Compound  Symmetry  Case  Method  Cell volume per atom [Å³ per atom]
Ge5Si3  P3m1  at 0.5 GPa  DFT-PBE  22.3
trigonal HfSiC<sub>2</sub>  P3m1  (11-20) plane strained biaxially by -1%  PET-MAD-S 1.6 (machine-learned potential)  12.9